1. ScGaAl2N4 [Pmm2]: DFT (PBEsol) static k value 10.4